Calculated properties

Q: What does r2SCAN+U+rVV10 give for HgCrCl<sub>2</sub> in C2/m?
A: The ΔE<sub>f</sub> is -0.95 eV per atom.

Task: estimate the DFT (r2SCAN) result for Sc<sub>2</sub>PtSn<sub>2</sub> in C2/m.
Answer: ΔE<sub>f</sub> -0.85 eV per atom